Simulation summary

## AsClTe (#12)
HSE06+D3(BJ) results
calculated VBM–CBM gap: 0.85 eV

## K2Tl3InBr6 (C2), +1.5% biaxial strain in the (001) plane
DFT-HSE06 results
calculated VBM–CBM gap: 3.21 eV

## B2V3 (#127)
DFT-r2SCAN results
calculated VBM–CBM gap: 0.00 eV
measured: band gap 0 eV (metallic, no gap)

## GaLaSiY (#38)
DFT-HSE06 results
calculated VBM–CBM gap: 0.00 eV